Calculated properties

WPd5Cu4 in P4/mmm, no. 123 by PBEsol -> cell volume per atom 13.4 Å³ per atom
MgSc4Al5 in P4/mmm, no. 123 by PBEsol -> cell volume per atom 18.8 Å³ per atom
SrS2 (strontium disulfide) in C2/c, no. 15 by PBEsol -> cell volume per atom 24.5 Å³ per atom
Mg4IrPtSi2 in P-6m2, no. 187 by r2SCAN -> cell volume per atom 16.7 Å³ per atom